Computed values

LaNiRhSi2 [P4/nmm, No. 129] by r2SCAN meta-GGA => number of electrons in occupied 4d states per Rh atom 8.3, centre of gravity of the occupied Rh 4d states with respect to the Fermi energy -3.18 eV, number of electrons in occupied 3p states per Si atom 2.8, centre of gravity of the occupied Si 3p states with respect to the Fermi energy -3.45 eV
Hg2Ge2AsP3 [C2] by r2SCAN meta-GGA => bulk modulus B 71 GPa
Mg6Pt [Cmcm, No. 63] by r2SCAN meta-GGA => Pt 5d PDOS at E_F (states/eV/Pt atom) 0.13
Y6GeSe2S3 [C2/m, No. 12] by r2SCAN meta-GGA => imaginary part of the dielectric constant due to interband transitions at 0.5 eV 63, imaginary part of the dielectric constant due to interband transitions at 0.75 eV 22, imaginary part of the dielectric constant due to interband transitions at 1 eV 8.0, imaginary part of the dielectric constant due to interband transitions at 1.25 eV 3.9, imaginary part of the dielectric constant due to interband transitions at 1.5 eV 2.6, imaginary part of the dielectric constant due to interband transitions at 2 eV 3.1
HfIr6Al5 [Immm, No. 71] by r2SCAN meta-GGA => imaginary part of the dielectric constant due to interband transitions at 3 eV 13, imaginary part of the dielectric constant due to interband transitions at 5 eV 10
CaMg3Ga [P2_1/m, No. 11] by r2SCAN meta-GGA => real part of the dielectric function at 633 nm -9.0, Im(ε) at 633 nm 27
MgIr4Ga3 [P4/mmm, No. 123], 193Ir Mössbauer spectrum by r2SCAN meta-GGA => isomeric shift of iridium referred to Ir metal -1.05 mm/s
Tl3Hg2ZnF9 [P-3m1, No. 164] by HSE06 hybrid DFT => calculated bandgap 4.22 eV